Calculated properties

Hf5N4 (R-3m) by DFT (r2SCAN) → orbital-resolved DOS at E_F for Hf 5d (eV⁻¹ per Hf atom) 0.66, orbital-resolved DOS at E_F for N 2p (eV⁻¹ per N atom) 0.12
RhNiSc4 (No. 15) by DFT (r2SCAN) → orbital-resolved DOS at E_F for Sc 3d (eV⁻¹ per Sc atom) 0.99, orbital-resolved DOS at E_F for Ni 3d (eV⁻¹ per Ni atom) 0.35, orbital-resolved DOS at E_F for Rh 4d (eV⁻¹ per Rh atom) 0.22
AlNi3Ca2As4 (No. 115) by DFT (r2SCAN) → orbital-resolved DOS at E_F for Ca 3d (eV⁻¹ per Ca atom) 0.14, orbital-resolved DOS at E_F for Ni 3d (eV⁻¹ per Ni atom) 0.77, orbital-resolved DOS at E_F for Al 3p (eV⁻¹ per Al atom) 0.063, orbital-resolved DOS at E_F for As 4s (eV⁻¹ per As atom) 0.047, orbital-resolved DOS at E_F for As 4p (eV⁻¹ per As atom) 0.37
HfFeSr2O6 (No. 225) by r2SCAN+U → orbital-resolved DOS at E_F for Sr 4d (eV⁻¹ per Sr atom) 0.002, orbital-resolved DOS at E_F for Fe 3d (eV⁻¹ per Fe atom) 0.28, orbital-resolved DOS at E_F for Hf 5d (eV⁻¹ per Hf atom) 0.034, orbital-resolved DOS at E_F for O 2p (eV⁻¹ per O atom) 0.15
UPdBa2S5 (No. 36) by r2SCAN+rVV10 → orbital-resolved DOS at E_F for Ba 5d (eV⁻¹ per Ba atom) 0.060, orbital-resolved DOS at E_F for Pd 4d (eV⁻¹ per Pd atom) 0.88, orbital-resolved DOS at E_F for U 6d (eV⁻¹ per U atom) 0.15, orbital-resolved DOS at E_F for U 5f (eV⁻¹ per U atom) 1.46, orbital-resolved DOS at E_F for S 3p (eV⁻¹ per S atom) 0.24
Ga2Rh2MgSr (No. 164) by DFT (r2SCAN) → orbital-resolved DOS at E_F for Sr 4d (eV⁻¹ per Sr atom) 0.32, orbital-resolved DOS at E_F for Rh 4d (eV⁻¹ per Rh atom) 0.29, orbital-resolved DOS at E_F for Ga 4s (eV⁻¹ per Ga atom) 0.048, orbital-resolved DOS at E_F for Ga 4p (eV⁻¹ per Ga atom) 0.44
Zr4Pd7Ga6 (Im-3m) by DFT (r2SCAN) → orbital-resolved DOS at E_F for Zr 4d (eV⁻¹ per Zr atom) 1.12, orbital-resolved DOS at E_F for Pd 4d (eV⁻¹ per Pd atom) 0.34, orbital-resolved DOS at E_F for Ga 4s (eV⁻¹ per Ga atom) 0.058, orbital-resolved DOS at E_F for Ga 4p (eV⁻¹ per Ga atom) 0.21
Ga2Pd (No. 64) by DFT (r2SCAN) → orbital-resolved DOS at E_F for Pd 4d (eV⁻¹ per Pd atom) 0.16, orbital-resolved DOS at E_F for Ga 4s (eV⁻¹ per Ga atom) 0.067, orbital-resolved DOS at E_F for Ga 4p (eV⁻¹ per Ga atom) 0.29
HfIr2Au (P4/mmm) by DFT (r2SCAN) → orbital-resolved DOS at E_F for Hf 5d (eV⁻¹ per Hf atom) 0.11, orbital-resolved DOS at E_F for Ir 5d (eV⁻¹ per Ir atom) 1.20, orbital-resolved DOS at E_F for Au 5d (eV⁻¹ per Au atom) 0.42
InPt2MgBa (No. 119) by DFT (r2SCAN) → orbital-resolved DOS at E_F for Ba 5d (eV⁻¹ per Ba atom) 0.48, orbital-resolved DOS at E_F for Pt 5d (eV⁻¹ per Pt atom) 0.24, orbital-resolved DOS at E_F for In 5s (eV⁻¹ per In atom) 0.088, orbital-resolved DOS at E_F for In 5p (eV⁻¹ per In atom) 0.66
Zn2Ni2La3Si4 (No. 71) by DFT (r2SCAN) → orbital-resolved DOS at E_F for La 5d (eV⁻¹ per La atom) 0.85, orbital-resolved DOS at E_F for La 4f (eV⁻¹ per La atom) 0.079, orbital-resolved DOS at E_F for Ni 3d (eV⁻¹ per Ni atom) 0.63, orbital-resolved DOS at E_F for Zn 3d (eV⁻¹ per Zn atom) 0.012, orbital-resolved DOS at E_F for Si 3p (eV⁻¹ per Si atom) 0.28
Ga2Ag4Sr (No. 136) by DFT (r2SCAN) → orbital-resolved DOS at E_F for Sr 4d (eV⁻¹ per Sr atom) 0.46, orbital-resolved DOS at E_F for Ag 4d (eV⁻¹ per Ag atom) 0.061, orbital-resolved DOS at E_F for Ga 4s (eV⁻¹ per Ga atom) 0.054, orbital-resolved DOS at E_F for Ga 4p (eV⁻¹ per Ga atom) 0.67